{"formula": "alpha-Al2O3", "sg": "R-3c", "case": "Si on Al's site next to Si on Al's site, charge +1, spin 1/2, about C1 symmetry, nucleus: O with 1 Si at 1.73 Å and 3 Al at 1.89 to 2.10 Å, 1.73 Å from the atom with the most spin", "xc": "PBEsol on HSE06 geometries", "remark": "this charge is never the stable one; the sign means little, as η is near 1", "¹⁷O quadrupole coupling constant [MHz]": 2.78}
{"formula": "Ti(CH3)Cl3 adsorbed on Si-terminated C54-TiSi2(111) precovered with 17.6 Ti per nm²", "case": "1.36 nm² cell", "xc": "r2SCAN+rVV10//rev-vdW-DF2", "remark": "the same calculation in rev-vdW-DF2 missed its lab check on clean surfaces; the program warned about an electronic state; it may split as it lands", "ΔE_ads (negative for stable adsorption) [eV]": -5.69}
{"formula": "SiO₂/Si(001) (model 3)", "case": "Si dangling bond (backed by three Si, a centre of the Pb family) near the interface, 0.9 Å into the Si from interface 1, total charge 0, reaction: Si-H + HF → Si-F + H2", "xc": "r2SCAN+rVV10", "remark": "one path at one site in one model; not checked against measurements", "E_IS − [E(neutral passivated site) + E(HF, gas)] [eV]": -0.48, "TS energy vs. isolated neutral passivated site + HF(g) [eV]": 1.05, "ΔE(∞), reactants and products each at infinite separation [eV]": -1.01}
{"formula": "a bilayer of PtSSe (Se-Pt-S from the bottom) on PtS2 in AbC AbC stacking", "case": "sites lettered from the bottom, anions in capitals, strained to a common lattice", "xc": "DFT (LDA)", "remark": "not checked against measurements", "interlayer distance between facing atomic planes [Å]": 2.352, "out-of-plane potential difference (top minus bottom, in vacuum) [mV]": -405.0, "rigid-layer shear mode frequency [cm⁻¹]": 36.3, "interlayer breathing mode frequency in the rigid-layer approximation [cm⁻¹]": 32.9}
{"formula": "a 3-atom Ir cluster on Si(111), with one CH3 on each top Si atom", "case": "lowest form found, unreacted with the surface", "xc": "DFT-PBEsol", "remark": "the same calculation in r2SCAN+rVV10 missed its lab check; may include a change of the surface itself; an atom lies within the surface; includes the cost of raising sunken adatoms to the surface; rests on an intact structure that is metastable against reacting with the surface", "E_b = [n E_adatom/slab − E_cluster/slab − (n − 1) E_slab]/n [eV]": -2.88}
{"formula": "reaction NiCp2(g) + SiH3CH3(g) → NiSi(s) + 5/3 CpH(g) + 2/3 CH2CHCCH(g) + 5/3 H2(g)", "xc": "CCSD(T) with measured sublimation enthalpies and rev-vdW-DF2's formation energy of the solid", "reaction enthalpy at 298 K [eV]": 0.72}
{"formula": "CHF₃ on the bare aluminum (111) surface", "case": "not dissociated, surface concentration 0.91E14 cm-2", "xc": "r2SCAN+rVV10", "substrate deformation energy E_def,sub [eV]": 0.00, "molecular deformation energy on adsorption [eV]": 0.00, "interaction energy of adsorbate and substrate frozen in their adsorbed geometries [eV]": -0.17, "nonlocal correlation contribution to the adsorption energy (dispersion) [eV]": -0.11, "change in vibrational zero-point energy (ZPE) due to adsorption [eV]": 0.00, "largest harmonic wavenumber of the adsorbed species [cm⁻¹]": 3080}
{"formula": "cobalt monosilicide (CoSi)", "sg": "P2₁3", "case": "B20 structure, relaxed shear on (001) along [110]", "xc": "RPBE", "shear stress based on instantaneous area at a shear strain γ of 21% [GPa]": 19.0, "shear stress based on instantaneous area at a shear strain γ of 24.5% [GPa]": 19.8, "shear stress based on instantaneous area at a shear strain γ of 24.9% [GPa]": 19.8}
{"formula": "Ge(111) with one H bonded to every outermost Ge atom", "case": "etch step (*Ge)3Ge(CH3) + HCl(g) → (*Ge)2GeCl(CH3) + *GeH (HCl breaking the Ge-Ge back bond), 1.25 nm² supercell", "xc": "ωB97M-V//r2SCAN+rVV10", "remark": "r2SCAN+rVV10 missed its lab check on barriers; a lower path may exist", "activation energy E_a, referenced to the adsorbed state [eV]": 1.97, "transition state energy with respect to the separated reactants [eV]": 1.83, "reverse reaction barrier [eV]": 1.41, "overall barrier (largest rise from any state to a later one) [eV]": 1.97}
{"formula": "non-crystalline In-Zn oxide of metal composition In:Zn = 1:2", "case": "O atom (bonded to 2 In and 2 Zn; 2.89 Å from the defect) at an O vacancy (charge +2; the missing O was bonded to 4 Zn; nearest metals Zn at 2.0 Å, Zn at 2.1 Å, Zn at 2.3 Å, Zn at 2.5 Å and Zn at 3.5 Å)", "xc": "HSE06 on r2SCAN geometries", "remark": "such values missed their lab check; a learned potential made the glass; includes a lasting rearrangement of the glass", "¹⁷O C_Q [MHz]": -2.08}
{"formula": "gaseous SeH(NiPr2)", "case": "name: (diisopropylamido)hydridoselenium", "xc": "binary-encounter-Bethe (BEB) theory on Hartree-Fock orbitals with an ωB97M-V threshold", "remark": "not checked against measurements", "total ionization cross section at an incident electron energy of 70 eV [Å²]": 22.5, "total ionization cross section at an incident electron energy of 100 eV [Å²]": 21.8, "total ionization cross section at an incident electron energy of 200 eV [Å²]": 17.1, "total ionization cross section at an incident electron energy of 500 eV [Å²]": 9.92, "total ionization cross section at an incident electron energy of 1000 eV [Å²]": 5.99}
{"formula": "single Al atom adsorbed on Ru(10-10)", "xc": "RPBE", "remark": "the same calculation in r2SCAN+rVV10 missed its lab check on barriers; the program warned about an electronic state; the slab's magnetism may be an artefact", "hopping diffusion barrier along the second easiest direction [eV]": 0.973}
{"formula": "non-crystalline In-Ga oxide of metal composition In:Ga = 1:5", "case": "O atom (bonded to 3 Ga at 1.84 to 1.88 Å) (the higher in coupling of 2 such), no defects, quench #6", "xc": "DFT-r2SCAN", "remark": "such values missed their lab check; a learned potential made the glass", "¹⁷O C_Q [MHz]": 6.17, "asymmetry parameter η of the electric field gradient tensor": 0.45}
{"formula": "single W adatom on Cu(111) with Ge in a quarter of its top layer", "xc": "transition-state theory on RPBE", "remark": "not checked against measurements; the adatom is metastable, as it's lower once it enters or rearranges the surface; functionals disagree on its spin; the added element's arrangement is assumed; the prefactor is assumed, and may be tenfold off; only a scale, as the barrier is under 3 kT", "hopping rate per path in the easiest direction at 100 °C [s⁻¹]": 3.9e+11, "hopping rate per path in the easiest direction at 250 °C [s⁻¹]": 1.3e+12, "hopping rate per path in the easiest direction at 400 °C [s⁻¹]": 2.7e+12}
{"formula": "single adatom of Mg at a step of type A (square microfacet) on Zn(0001)", "xc": "transition-state theory on PBEsol with r2SCAN+rVV10's prefactor", "remark": "the same calculation in r2SCAN+rVV10 missed its lab check on barriers; only a scale, as the barrier is under 3 kT", "per-path rate constant for interlayer hopping down the step at 25 °C [s⁻¹]": 3.8e+11, "per-path rate constant for interlayer hopping down the step at 100 °C [s⁻¹]": 5e+11, "per-path rate constant for interlayer hopping down the step at 250 °C [s⁻¹]": 6.7e+11, "per-path rate constant for interlayer hopping down the step at 400 °C [s⁻¹]": 7.9e+11}
{"formula": "the gas-phase dissociative ionization e⁻ + ScEt2(OH) → ScEt2⁺ (rearranged) + OH + 2 e⁻", "xc": "ωB97M-V//ωB97X-D3(BJ)", "remark": "not checked against measurements", "0 K thermochemical threshold energy [eV]": 10.93}